First-principles data

4H-SiC, N<sub>C</sub>-V<sub>C</sub> associate, 4H polytype, charge state +1, at the C site with 4 Si neighbors at 1.89 Å and the C site with 4 Si neighbors at 1.88–1.90 Å by r2SCAN (remark: such values missed their lab check) -> initial-state C 1s core-level binding-energy shift relative to the perfect crystal, averaged over 2 atoms 2.5 Å from the defect center 0.95 eV, initial-state ΔBE(C 1s) w.r.t. perfect crystal (one atom at r = 4.0 Å from defect center, 3rd highest value of 3 site types at this r) 0.38 eV, initial-state ΔE<sub>B</sub>(C 1s) w.r.t. perfect crystal (one atom at r = 4.0 Å from defect center, 2nd highest value of 3 site types at this r) 0.49 eV, initial-state C 1s core-level binding energy shift relative to pristine bulk, averaged over 2 atoms at 4.0 Å from the defect center (highest value among 3 inequivalent site types at that distance) 0.72 eV, initial-state C 1s core-level binding-energy shift relative to the perfect crystal, averaged over 2 atoms 4.4 Å from the defect center 0.43 eV